Calculated properties

We ran r²SCAN on an N atom (bonded to 6 Ti at 1.97 to 2.55 Å; 2.2 Å from the defect's centre; 1.9 Å into the electrode from the electrode's outer plane) at interstitial O (3.2 Å into the electrode from the electrode's outer plane) in a stack of metal-insulator-metal stack (amorphous Al2O3, TiN(001) electrodes, O excess of 5.2 atoms/nm²) (remark: one small model of the interface; the stack has a lower, rebuilt form) and found that its ground-state Bader charge of N is -1.61 e.
We ran r²SCAN on an N atom (bonded to 5 Ti at 2.06 to 2.15 Å; in the electrode's outer plane) in a stack of monoclinic ZrO2(010) slab contacted on both sides by TiN(001) (remark: one small model of the interface; the stack has a lower, rebuilt form; the stack's own moments are left out) and found that its ground-state Bader charge of N is -1.71 e.
We ran r2SCAN on r2SCAN+rVV10 geometries on an N atom (bonded to 2 C and Si, and to W of the surface; one of 2 alike) of intact adsorbed SiMe2(NMe2)2 on bare W(110) (coverage 0.88 per nm²) (remark: at best metastable, as a reacted form is lower) and found that its ground-state Bader charge of N is -1.48 e, its net Bader charge of the core-ionized nitrogen atom, core-hole charge included is -1.33 e and its adsorbate Bader electron gain in the core-hole state (overstates charge transfer) is 0.45.
When an N atom (in C6H18N3Sn; bonded to 2 C and Sn, and to Al of the surface) of reacted Sn(NMe2)4 (split into C6H18N3Sn (on Al and Ru) and C2H6N (on Al and Ru)) on bare (110) face of RuAl (θ = 1.00 nm⁻²) is calculated with r2SCAN on r2SCAN+rVV10 geometries (remark: other products may be lower), the ground-state Bader charge of N is -1.38 e, the net Bader charge of the core-ionized nitrogen atom, core-hole charge included is -1.28 e and the adsorbate Bader electron gain in the core-hole state (overstates charge transfer) is 0.58.